{"formula": "LiSbO2", "sg": "P4/nmm", "xc": "TPSS", "calculated band gap [eV]": 1.1}
{"formula": "NaAg2AlF6", "sg": "Fm-3m", "case": "at 4.5 GPa", "xc": "HSE06 hybrid DFT", "calculated band gap [eV]": 4.4}
{"formula": "Pt7Ge", "sg": "Fm-3m", "case": "+2% uniaxial strain parallel to [110]", "xc": "HSE06 hybrid DFT", "calculated band gap [eV]": 0.0}
{"formula": "ordered In0.5Al0.5P0.5As0.5", "sg": "P3m1", "case": "+1.5% uniaxial strain parallel to [1-100]", "xc": "DFT-LDA", "calculated band gap [eV]": 0.7}
{"formula": "L10 PtCo", "xc": "DFT (PBEsol)", "remark": "not the ground state", "calculated band gap [eV]": 0.0, "measured": "PtCo (phase not stated): band gap 0 eV (metallic, no gap)"}
{"formula": "ZnBi2", "sg": "P-3m1", "xc": "optB88-vdW", "calculated band gap [eV]": 0.0}
{"formula": "TiSiO4", "sg": "Pmmm", "xc": "DFT (PBEsol)", "calculated band gap [eV]": 1.2}
{"formula": "MnCoPd2Ni8", "sg": "P-1", "case": "+1.6% biaxial strain in the (001) plane", "xc": "HSE06 hybrid DFT", "calculated band gap [eV]": 0.0}
{"formula": "C6H12N2S4", "sg": "P-1", "case": "P = 4 GPa", "xc": "rVV10", "calculated band gap [eV]": 0.1}
{"formula": "Zn4CoIr7", "sg": "C2", "xc": "WC", "calculated band gap [eV]": 0.0}
{"formula": "K2PdSe2", "sg": "Cmc2_1", "xc": "HISS", "calculated band gap [eV]": 2.4}
{"formula": "NaMgYI6", "sg": "P312", "case": "on the lattice of NaMgBiI6", "xc": "DFT (PBEsol)", "calculated band gap [eV]": 2.8}
{"formula": "V2Cr2C3", "sg": "C2/m", "case": "+1.5% (001) biaxial strain, out-of-plane dimension fixed", "xc": "r2SCAN meta-GGA", "calculated band gap [eV]": 0.0}
{"formula": "TiCr2NbO8", "sg": "C222", "case": "fixed TiV2NbO8 cell", "xc": "DFT (PBEsol)", "calculated band gap [eV]": 0.0}
{"formula": "Al2SeSCl2", "sg": "Pm", "case": "+2.4% uniaxial strain along [010], other dimensions held", "xc": "MN12-SX", "calculated band gap [eV]": 4.7}
{"formula": "Fe5Co6Pb", "sg": "Immm", "xc": "PBEsol+DMFT", "calculated band gap [eV]": 0.0}